First-principles data

An interstitial Ta atom (Ta_i) in rhombohedral aluminum fluoride was studied in r2SCAN with HSE06 band edges (remark: a lower state may be missing; spin-orbit coupling matters here, and is left out; less sure for a partly filled d or f shell; a charge may not be stable; the host's gap may be too narrow), where its (0/1-) thermodynamic transition level above the valence band edge equals 9.27 eV, its (0/1-) thermodynamic transition level below the conduction band edge equals 1.25 eV, its (1-/2-) thermodynamic transition level above the valence band edge equals 9.28 eV and its (1-/2-) thermodynamic transition level below the conduction band edge equals 1.23 eV. Dicobalt hexacarbonyl tert-butylacetylene adsorbed on Ru(0001) (clean surface) (1.01 nm² cell) was studied in r2SCAN+rVV10 (remark: the adsorbed molecule has a nearly broken bond), where its Δμz of the cell on adsorption, with z along the outward normal and positive meaning positive end outward equals 0.00 e Å, its work function change upon adsorption equals -0.06 eV, its vibrational zero-point term in the adsorption energy equals -0.15 eV and its harmonic entropy change of adsorption, ΔS_ads(250 °C, 1 bar) equals -293 J/(mol K).